Calculations on BeAl2SiP4 (I-42m) with r2SCAN yield a mass per unit volume of 2.393 g/cm3, a nearest-neighbor distance averaged over all atoms of 2.259 Å, a cell parameter a of 5.295 Å, a c-axis lattice parameter of 10.64 Å and a mean P-site bond distance (CN = 4) of 2.298 Å.

Calculations on ScYN2 (Pmmn) with HSE06 yield a computed Eg of 1.0 eV.

Calculations on Cs3KAu2P2 (Pm) with MS1 yield a harmonic mean of the directional hole effective masses of 1.311 m_e.

With r2SCAN, we obtain for ScSnTe (P4/nmm) (+1% isotropic strain within the (001) plane) (remark: without LO-TO splitting) a top zone-centre optical mode of 185 cm^-1.

With r2SCAN, we obtain for Al2B2P3Sb (R3m) a harmonic mean of the directional hole effective masses of 0.293 m_e.

With CHGNet 0.3.0 (machine-learned potential), we obtain for CdSnS2 (C2/m) (+1.2% isotropic strain within the (001) plane) an average volume per atom of 23 A^3/atom.

Calculations on 1T-PdSe2 (P-3m1) with PBEsol yield a mean density of states in a window of roughly ±0.2 eV centred on EF of 0.414 states/eV per atom.

With PBEsol, we obtain for rock-salt tantalum monoxide a mean density of states in a window of roughly ±0.4 eV centred on EF of 0.644 states/eV per atom.

Calculations on SbN9 (R-3) (at 2 GPa) with PET-OMat-S+D3(BJ) (machine-learned potential) yield a lowest q = 0 optical phonon frequency ν_opt (minus sign if imaginary) of 76.15 cm^-1.

Calculations on CoNiGeSi (Pmn2_1) (constrained to the IrNiGeSi lattice) with PBEsol yield an e-ph coupling constant of 0.281 and an electron MFP at 300 K of 5.674 nm.

With r2SCAN, we obtain for PdNi2Al (P4/mmm) (-0.5% uniaxial deformation along [001]) a lowest q = 0 optical phonon frequency ν_opt (minus sign if imaginary) of 156.0 cm^-1.

With HSE03, we obtain for Mo2SSe3 (C2/m) a computed Eg of 0.0 eV.

With PET-MAD-S 1.6 (machine-learned potential), we obtain for BiTlF6 (R-3) (remark: doubtful: it relaxed to a cell whose proportions differ from the given one's by over 8%) an average volume per atom of 17 A^3/atom.

Calculations on cubic BaMoO3 (+3.6% isotropic strain within the (001) plane) with PET-MAD-S 1.6 (machine-learned potential) yield a strain-induced change in total energy of 30.93 meV per atom and a mean in-plane stress σ∥ (positive = tensile) of 9.832 GPa.

With WC, we obtain for Pb2CGe (Fmm2) a mean density of states in a window of roughly ±0.2 eV centred on EF of 0.343 states/eV per atom and a mean Fermi velocity ⟨vF⟩ of 7.204 10⁵ m/s.

Calculations on Pd2AuIn3 (P-3m1) with SevenNet-0 (machine-learned potential) yield an average volume per atom of 19 A^3/atom.

With LDA, we obtain for CaAlF6 (Fm-3m) ([111] axis strained by +1.5%, remaining dimensions unchanged) a mean density of states in a window of roughly ±0.2 eV centred on EF of 1.297 states/eV per atom, a strain-induced change in total energy of 0.413 meV per atom and a stress along the uniaxial loading direction (positive for tension) of 1.155 GPa.

Calculations on KNa2MgH5 (Immm) with optB88-vdW (remark: doubtful: it includes the strain energy of another functional's geometry) yield a ΔEf of -0.3 eV/atom.

Calculations on CdIrNiPb (F-43m) with HSE06 yield a mean density of states in a window of roughly ±0.2 eV centred on EF of 0.508 states/eV per atom and a mean Fermi velocity ⟨vF⟩ of 6.673 10⁵ m/s.

Calculations on KBeN (Cmce) with PBEsol yield a compression modulus of 55 GPa.

Calculations on Mg3SSe2 (Immm) (+1% isotropic strain within the (001) plane) with PBEsol (remark: without LO-TO splitting) yield a top zone-centre optical mode of 258 cm^-1.

Calculations on Sr2WO5 (C2/c) (-2.4% biaxial strain in the (001) plane) with HSE06 yield a maximum distance from W to its first-shell neighbors of 1.979 Å and an εzz (z normal to the (001) plane) of 1.311 %.

With LDA, we obtain for MoRuRhPt (Pmmm) a mean density of states in a window of roughly ±0.2 eV centred on EF of 0.966 states/eV per atom and a mean Fermi velocity ⟨vF⟩ of 3.933 10⁵ m/s.

Calculations on MgZnSe2 (P3m1) with PBE0 yield a computed smallest direct gap of 3.349 eV.

With SCAN0, we obtain for CaC2-type barium peroxide (+0.75% uniaxial deformation along [110]) a computed smallest direct gap of 4.793 eV.

With HSE06, we obtain for MgSc2Co2 (Immm) (at 1.5 GPa) an average volume per atom of 16 A^3/atom.

With HSE06, we obtain for Ag3SF (R3) a computed smallest direct gap of 1.730 eV.

Calculations on BaLaZn2Si2 (P-3m1) (+2% isotropic strain within the (0001) plane) with LDA yield a computed Eg of 0.0 eV.

Calculations on ZnTl2Se4 (P-42m) with TASK yield a harmonic mean of the directional hole effective masses of 0.259 m_e.

With PBEsol, we obtain for Ti2MoCr (Fm-3m) (remark: not the ground state; without LO-TO splitting) a top zone-centre optical mode of 253 cm^-1.

With vdW-DF-cx, we obtain for Zn2GaAl2 (P2/m) (remark: doubtful: it includes the strain energy of another functional's geometry) a ΔEf of 0.1 eV/atom.

Calculations on MoTa2W3 (Cmm2) with PBEsol yield a speed of sound (longitudinal, polycrystalline) of 4.926 km s⁻¹, a transverse elastic wave velocity in the polycrystal of 2.522 km s⁻¹ and a θD from the mean sound velocity of 332.4 K.